DFT results

With r2SCAN+SOC, we obtain for La2Nb2O5S2 (space group I4/mmm) a density of states within about 0.4 eV of the Fermi energy of 0.370 states/eV per atom. With PBEsol, we obtain for the V_{Ga}^{0} defect in Ca4CuGa (space group I422) (24-atom cell, chemical potentials of the pure elements) an E_f of 1.08 eV. With r²SCAN, we obtain for the C_{Si}^{0} defect (next to 1 C) in Si3CGe2 (space group C222_1) (24-site supercell) a calculated largest energy gap near the Fermi level of 0.478 eV and a calculated energy gap between occupied and unoccupied states of 0.478 eV. Calculations on the (11-20) surface of Ba2CdZnO2S2 (space group P3m1) (6.1 Å film) with PBEsol+D3(BJ) (remark: doubtful: it includes the strain energy of another functional's geometry) yield a surface formation energy of 0.90 J/m². With HSE06, we obtain for the (110) surface of MgSc3Ir2 (space group P4/mmm) (6.6 Å film) (remark: doubtful: it includes the strain energy of another functional's geometry) a surface formation energy of 1.54 J/m². With PET-MAD-S 1.6 (machine-learned potential), we obtain for the PoGa2Se4(100) surface (space group I4/m) (slab thickness = 7.5 Å) a surface formation energy of 0.26 J/m². With PBEsol, we obtain for FeCo6Ga3 (space group P2_1/m) a mean atomic volume of 11.2 Å³/atom. With PET-OMat-S (machine-learned potential), we obtain for Co2Ni2PdSi10 (space group Imm2) a speed of sound (shear waves, polycrystal) of 2.788 km s⁻¹ and a Debye temperature from elastic wave velocities of 392.6 K. With r²SCAN, we obtain for the Sc_{Ga}^{0} defect in Sc10Ga3Sb3 (space group P-62m) (32-atom cell, chemical potentials of the pure elements) an E_f of 2.91 eV. Calculations on a (110) thin film of Mg3Ir2Ag (~11 Å thick, indexed on the ordered crystal's axes, outermost Ag replaced by Cu) with HISS yield a vacuum work function of 4.28 eV. Calculations on the Cu2CdGeSeTe3(010) surface (space group Cm) (slab thickness = 12.8 Å) with HSE06 yield a valence band maximum below the vacuum level of 5.50 eV. Calculations on the TaWMo2P4(11-20) surface (space group P3m1) (slab thickness = 4.8 Å) with r²SCAN yield a density of states within about 0.2 eV of the Fermi energy of 0.438 states/eV per atom. Calculations on CaYCuTe3 (space group P2_1/m) with HSE12s yield a calculated direct gap Eg,dir of 1.189 eV. Calculations on the Ti2W(010) surface (space group P2_1/m) (slab thickness = 11.2 Å) with N12 (remark: doubtful: it includes the strain energy of another functional's geometry) yield a surface formation energy of 2.35 J/m². With HSE06, we obtain for Rb2CaZn2Se3S (space group Cm) a calculated band gap of 2.76 eV. Calculations on PbCl3 (space group Fm-3m) with HSE06 yield a direction-averaged hole mass mh (harmonic mean) of 0.521 m₀. Calculations on the D019 WIr3(10-11) surface (slab thickness = 9.7 Å) with LDA (remark: doubtful: it includes the strain energy of another functional's geometry) yield a surface formation energy of 4.21 J/m². With PBEsol, we obtain for ordered YCu4Al1.5Ga0.5 (space group P-4m2) a reflectivity at 589 nm of 52.19 %, a real part of the complex refractive index at 589 nm of 3.269, a real part of the complex refractive index at 193 nm of 1.142 and an extinction coefficient at 193 nm of 1.923. With rVV10, we obtain for TaSn3S2Se6 (space group P2/m) a bulk modulus B0 of 33 GPa. Calculations on MnZrO3 (space group R3c) with optB88-vdW yield a calculated largest energy gap near the Fermi level of 1.913 eV and a calculated energy gap between occupied and unoccupied states of 1.913 eV. Calculations on the tetragonal Ba2YTaO6(100) surface (slab thickness = 5.9 Å) with HSE06 yield a mean nearest-neighbour (NN) spacing of 2.068 Å, a film thickness (nucleus to nucleus) of 4.955 Å and a separation of the closest pair of atoms of 1.836 Å. With r²SCAN, we obtain for Br substituting for Se (6-fold site) in Nb3Se4 (space group P63/m) (1 in 24) a ΔE_sub of 0.89 eV. With r²SCAN, we obtain for TaNi6Cu5 (space group P2/m) a density of states within about 0.4 eV of the Fermi energy of 0.613 states/eV per atom. With v2-sregTM, we obtain for the CaZnSn(10-10) surface (space group P6_3mc) (slab thickness = 16.0 Å) a vacuum work function of 4.22 eV. With r2SCAN+rVV10, we obtain for the BaV2CoO8(10-10) surface (space group P-3) (slab thickness = 13.4 Å) a magnetic moment of 0.08 μB per atom. With r²SCAN, we obtain for VMoFe2 (space group P4/mmm) an elastic constant C13 of 172.3 GPa, an elastic constant C33 of 451.3 GPa, an elastic constant C44 of 119.2 GPa, an isotropic Poisson ratio (VRH) of 0.303, a polycrystalline P-wave velocity of 7.023 km s⁻¹ and a speed of sound (shear waves, polycrystal) of 3.736 km s⁻¹. Calculations on the PtSnSe(100) surface (space group Pca2_1) (slab thickness = 12.5 Å) with PET-OMat-S (machine-learned potential) yield a surface formation energy of 0.79 J/m². Calculations on the La2NiSn4(010) surface (space group Amm2) (slab thickness = 6.8 Å) with PBEsol yield a mean nearest-neighbour (NN) spacing of 2.767 Å, a film thickness (nucleus to nucleus) of 5.292 Å and a separation of the closest pair of atoms of 2.411 Å. Calculations on ZrO2 (space group P4_2/nmc) with HSE06 yield a calculated largest energy gap near the Fermi level of 5.711 eV and a calculated energy gap between occupied and unoccupied states of 5.711 eV. As measured, ZrO2 (P42/nmc) has a band gap of 5.8 eV (tetragonal). Calculations on the Ca2LaIr(100) surface (space group Pnma) (slab thickness = 3.8 Å) with vdW-DF-cx yield a vacuum work function of 1.50 eV. With r2SCAN-L, we obtain for RhPdAgIn (space group F-43m) a density of states within about 0.2 eV of the Fermi energy of 0.213 states/eV per atom and an average vF of 8.458 10⁵ m/s. Calculations on NbPt8 (space group I4/mmm) with SevenNet-l3i5 (machine-learned potential) yield a bulk modulus B0 of 236 GPa.